tetragonal Bi1 Mo1 Ti2 [P4/mmm], neutral antisite molybdenum on the titanium sublattice, 32-atom host supercell; DFT-LDA; DOS near E$_{F}$ (about ±0.4 eV) 0.815 states/eV per atom
monoclinic Mo1 Se4 Ta1 [Pm], two-dimensional crystal, thickness of 3 layers; optB86b-vdW; WF 5.67 eV
hexagonal Ge1 In1 N2 Ti4 [P$\bar{6}$m2], carbon-for-nitrogen substitution, 1-in-8 replacement; SevenNet-0 (machine-learned potential); substitution energy E$_{sub}$ 1.44 eV
monoclinic MgV$_{2}$O$_{6}$ (magnesium metavanadate) [C2/c], (001) facet, thickness t = 8.1 Å; r²SCAN; calculated direct band gap 3.117 eV
monoclinic O8 Pb2 Te1 U1 [P2$_{1}$/c], (001) facet, thickness t = 7.9 Å; r2SCAN+rVV10; surface formation energy 0.82 J m⁻²
orthorhombic Sc$_{2}$S$_{3}$ (scandium(III) sulfide) [Fddd], (001) facet, thickness t = 10.9 Å; HSE; valence band maximum below the vacuum level 6.19 eV
BaCoSi2 [Pmmn], (100) surface, 3.9 Å film; GGA-PBEsol; WF 2.60 eV
tetragonal Ni1 Si2 Ti1 [P4/nmm], (100) facet, thickness t = 10.7 Å; HSE; WF 4.48 eV
trigonal Al3 Pt2 [P$\bar{3}$m1]; r²SCAN; DOS near E$_{F}$ (about ±0.4 eV) 0.172 states/eV per atom
tetragonal Ir1 Nb1 [P4/mmm], silver-for-iridium substitution, 1-in-16 replacement; TM (remark: doubtful: it includes the strain energy of another functional's geometry); substitution energy E$_{sub}$ 1.59 eV
rhombohedral Al1 Ga6 P7 [R3m]; r²SCAN; cell parameter a 3.858 Å; c 66.14 Å
ordered YPt$_{2}$In$_{0.5}$Al$_{0.5}$, (10$\bar{1}$0)-oriented slab, film thickness ~8 Å; HSE; WF 3.84 eV
cubic copper chromite, neutral antisite copper on the chromium sublattice, 28-atom host supercell; HSE (remark: doubtful); net μ$_{spin}$ per cell 15 μB; largest on-site spin moment 2.870 μB
monoclinic ordered Hg$_{0.2}$Zn$_{0.8}$Se$_{0.4}$S$_{0.4}$Te$_{0.2}$ [Pm]; PET-OMat-S+D3(BJ) (machine-learned potential); max. Γ phonon freq. (computed cell) 309.9 1/cm; excess enthalpy over a mechanical mixture of R3m HgZn$_{4}$Se$_{4}$Te and R3m HgZn$_{4}$S$_{4}$Te 5.705 meV per atom
hexagonal In2 Pt1 Y6 [P$\bar{6}$2m]; r²SCAN; DOS near E$_{F}$ (about ±0.4 eV) 1.236 states/eV per atom
hexagonal PbS (lead sulfide) [P6$_{3}$/mmc]; MACE-MPA-0 (machine-learned potential); Voigt–Reuss–Hill shear modulus 21.56 GPa; isotropic Young's modulus in the Voigt–Reuss–Hill (VRH) scheme 56.22 GPa; C11 64.39 GPa; C12 33.11 GPa; C13 36.22 GPa; C33 98.65 GPa; vs measured: PbS (Fm-3m): Young's modulus = 70.2 GPa (300 K, from measured sound speeds, ultrasonic pulse-echo); PbS (cubic, Fm-3m): shear modulus = 33 GPa (polycrystal, 293 K)